Simulation summary

Crystal  Symmetry  System  Functional  Remark  Result
Rh  Fm-3m  (110) surface, ending in half a plane of Rh over Rh  DFT-r2SCAN  -  E_surf 2.71 J/m2
BaV8O16  P-1  (010) surface, ending in half a plane of O over 2 V  DFT-r2SCAN  -  E_vac − EF 4.78 eV
4H-SiC  P63mc  Ge on Si's site next to a vacancy of Si  DFT-HSE06  Ge_Si–v_Si can rearrange into a lower defect; another spin is within 0.1 eV  total spin moment for q = -2 2 μB
dolomite CaMg(CO3)2  R-3  Mg vacancy  r²SCAN with HSE06 band edges  further charges may be stable  ZPL of the conduction-band-to-defect transition (initial charge state -1) 4.58 eV; dFC (electron capture, initial charge state -1) 1.38 eV; average phonon energy for electron capture in charge state -1 101 meV; classical activation energy for non-radiative electron capture by a centre of charge -1 1.85 eV; free-to-bound emission peak (radiative electron capture, initial q = -1) 3.20 eV; spectral width of the emission at room temperature (e⁻ capture, initial q = -1) 0.90 eV